Simulation summary

[DFT-r2SCAN] Hf3SnO8 (P2), neutral Hf vacancy, Hf-rich: E_form = 16.77 eV
[DFT-r2SCAN] lutetium palladium germanide (LuPd2Ge) (Pnma, no. 62): average volume per atom = 17.6 A^3/atom